Simulation summary

β-Al2TiO5, +1.5% (100) biaxial strain by DFT (PBEsol) → volume 10 Å³/atom